Computed values

## Ge3Hf2SnO9 (P3m1)
MACE-MPA-0 (machine-learned potential) results
bulk modulus: 108 GPa

## LaO$_{6}$ScY$_{2}$ (#146)
MACE-MPA-0 (machine-learned potential) results
bulk modulus: 129 GPa

## GaIn$_{3}$Se$_{2}$Te$_{2}$ (#156)
PBE+D3(BJ) results
bulk modulus: 26 GPa

## C$_{2}$CdSc$_{4}$Sn (#187)
SevenNet-l3i5 (machine-learned potential) results
bulk modulus: 81 GPa